Computed values

crystal  symmetry  case  theory  remark  result
α-Al2O3  R-3c  Ru on Al's site, charge -2, spin 1/2, about C1 symmetry, nucleus: O with 3 Al at 1.77 to 1.90 Å and 1 Ru at 2.10 Å, 2.1 Å from the atom with the most spin  r²SCAN on HSE06 geometries  this charge is never the stable one  quadrupole coupling eQVzz/h of ¹⁷O 2.18 MHz; net spin on the atom (in its Voronoi cell) 0.004 electrons
monoclinic hafnium oxide  -  Pb substitutional on Hf, charge +1, spin 1/2, about C1 symmetry, nucleus: O with 2 Hf at 2.14 to 2.17 Å and 1 Pb at 2.35 Å, with the most spin  r²SCAN on HSE06 geometries  -  quadrupole coupling eQVzz/h of ¹⁷O -9.67 MHz; net spin on the atom (in its Voronoi cell) 0.608 electrons
bixbyite In2O3  Ia-3  Mg on In's site next to Zn on In's site, charge -1, spin 1/2, on the In site with 6 O at a mean 2.18 Å and the In site with 6 O at a mean 2.19 Å, about C1 symmetry, nucleus: O with 4 In at 2.15 to 2.25 Å, 2.71 Å from the atom with the most spin  r²SCAN on HSE06 geometries  this charge is never the stable one  quadrupole coupling eQVzz/h of ¹⁷O -0.93 MHz; net spin on the atom (in its Voronoi cell) 0.070 electrons
α-quartz silica  -  defect pair of an Al substitutional on Si and a Li interstitial, charge +1, spin 1/2, about C1 symmetry, nucleus: O with 1 Si at 1.61 Å, 1 Al at 1.73 Å and 1 Li at 1.96 Å, 2.76 Å from the atom with the most spin  r²SCAN on HSE06 geometries  HSE06, which gave the structure, may spread the hole too far  quadrupole coupling eQVzz/h of ¹⁷O -2.88 MHz; net spin on the atom (in its Voronoi cell) 0.097 electrons
monoclinic zirconia  #14  Pb substitutional on Zr, charge -1, spin 1/2, about C1 symmetry, nucleus: O with 3 Zr at 2.13 to 2.23 Å and 1 Pb at 2.38 Å, 2.38 Å from the atom with the most spin  r²SCAN on HSE06 geometries  this charge is never the stable one  quadrupole coupling eQVzz/h of ¹⁷O -1.04 MHz; net spin on the atom (in its Voronoi cell) 0.070 electrons
rock-salt magnesium oxide  -  defect pair of a N substitutional on O and a Na substitutional on Mg, charge 0, spin 1, about C2v symmetry, nucleus: O with 6 Mg at 2.09 to 2.15 Å, 2.92 Å from the atom with the most spin, mean of 2 alike  r²SCAN on HSE06 geometries  -  quadrupole coupling eQVzz/h of ¹⁷O -1.16 MHz; net spin on the atom (in its Voronoi cell) 0.060 electrons
argutite (germanium dioxide)  -  Y substitutional on Ge, charge +1, spin 1, about C2v symmetry, nucleus: O with 2 Ge at 1.94 to 1.98 Å and 1 Y at 2.32 Å, with the most spin, mean of 2 alike  r²SCAN on HSE06 geometries  -  quadrupole coupling eQVzz/h of ¹⁷O -7.70 MHz; net spin on the atom (in its Voronoi cell) 0.618 electrons
ordered Hf0.5Zr0.5O2  #7  Ta substitutional on Hf, polar orthorhombic phase, Hf and Zr in alternate (001) planes, charge -2, spin 1/2, about C1 symmetry, nucleus: O with 1 Ta at 2.06 Å, 1 Hf at 2.13 Å and 1 Zr at 2.15 Å, 2.06 Å from the atom with the most spin  r²SCAN on HSE06 geometries  this charge is never the stable one  quadrupole coupling eQVzz/h of ¹⁷O 2.15 MHz; net spin on the atom (in its Voronoi cell) 0.039 electrons
rutile tin dioxide  #136  defect pair of a N substitutional on O and a Zn substitutional on Sn, charge -2, spin 1/2, about C2v symmetry, nucleus: O with 3 Sn at 2.02 to 2.10 Å, 2.7 Å from the atom with the most spin  r²SCAN on HSE06 geometries  -  quadrupole coupling eQVzz/h of ¹⁷O 5.79 MHz; net spin on the atom (in its Voronoi cell) 0.000 electrons
rutile titanium dioxide  -  defect pair of an Al substitutional on Ti and a Ga substitutional on Ti, charge -1, spin 1/2, about C1 symmetry, nucleus: O with 2 Ti at 1.89 to 1.99 Å and 1 Al at 1.94 Å, 2.69 Å from the atom with the most spin, mean of 2 alike  DD-PBE0 on HSE06 geometries  this charge is never the stable one; the sign means little, as η is near 1  quadrupole coupling eQVzz/h of ¹⁷O -1.79 MHz